Simulation summary

Compound; Space group; Case; Method; Remark; Formation enthalpy [eV/atom]
SnZnS2; Cm; -; r2SCAN+D3(BJ); -; -0.62
BeSe₂ (beryllium selenide); Pa3̄; -; GGA-PBEsol; -; -0.33
Ca₅Au₄Ge (calcium gold germanide); P4/mmm; -; HSE; doubtful: it includes the strain energy of another functional's geometry; -0.67
In₃Al₃SeSTe₄; Cm; -; r²SCAN; doubtful: it includes the strain energy of another functional's geometry; -0.54
PdSnS (palladium tin sulfide); Pca2₁; -; PET-MAD-S 1.6 (machine-learned potential); -; -0.55
BaMgRu2O8; I-4; -; r²SCAN; -; -1.57
Hf3Zn3N; Fd-3m; -; SevenNet-0 (machine-learned potential); -; -0.75
Mg2Hf2SbAs; Cmcm; -; GGA-PBEsol; -; -0.49
Zr₃N (zirconium nitride); P3̄1c; -; LDA; doubtful: it includes the strain energy of another functional's geometry; -1.09
ThCd2; P6/mmm; -; mBEEF; doubtful: it includes the strain energy of another functional's geometry; -0.18
Zr₁₂C₆As₂PSe₃; P6̄2m; -; LDA; doubtful: it includes the strain energy of another functional's geometry; -1.22
HfSc₃Ge₄Sb₄; I4mm; -; r²SCAN; -; -0.54
Mn6Fe6Co2Ni; Cm; -; GGA-PBEsol; -; 0.02
PtPdSi2; Pmc21; -; LDA; doubtful: it includes the strain energy of another functional's geometry; -0.65
CaMn2NP; Cmcm; -; GGA-PBEsol; -; -0.92
Ag₂HgGeTeS₃; P1; -; r²SCAN; -; -0.24
Ti2NbPd; P4/mmm; -; r2SCAN+SOC; doubtful: it includes the strain energy of another functional's geometry; -0.33
MgSc6Ir5; Immm; -; r2SCAN+SOC; doubtful: it includes the strain energy of another functional's geometry; -0.97
intermetallic Pt₅Al; Cmmm; -; GGA-PBEsol; -; -0.47
Ti3VTe8; R-3m; sheet, 1 layer; HSE06+D3(BJ); doubtful: it includes the strain energy of another functional's geometry; -0.54
ordered CsMgZn₃As₀.₅P₂.₅; Fmm2; -; HSE; doubtful: it includes the strain energy of another functional's geometry; -0.48
PtTa₂Se₆ (platinum tantalum selenide); C2/m; two-dimensional structure, 1L; mBEEF; doubtful: it includes the strain energy of another functional's geometry; -0.65
Pd3NiSe8; C2/m; sheet, 1 layer; LDA; doubtful: it includes the strain energy of another functional's geometry; -0.19
CaBi₂S₄ (calcium bismuth sulfide); R3̄m; two-dimensional structure, 1L; r2SCAN+D3(BJ); -; -1.03
intermetallic CoCu₈; I4/mmm; -; GGA-PBEsol; -; 0.08
PtGeTe; P2₁3; -; r2SCAN+SOC; doubtful: it includes the strain energy of another functional's geometry; -0.46
Mg₃SeS₂; Pm; -; PET-OMAD-S+D3(BJ) (machine-learned potential); -; -1.39
intermetallic Fe₇Co₅Ni₂; P4/mmm; -; LDA; doubtful: it includes the strain energy of another functional's geometry; 0.12
TiSn2TaSe5S3; Pm; -; r2SCAN+D3(BJ); -; -0.81
Pd4Te; P-421c; -; SevenNet-l3i5 (machine-learned potential); -; -0.18
ordered Ba₀.₅Sr₁.₅CaTcO₆; P4̄; -; GGA-PBEsol; -; -2.49
intermetallic Fe₄CoNi₃Pt₄; Imm2; -; GGA-PBEsol; -; -0.10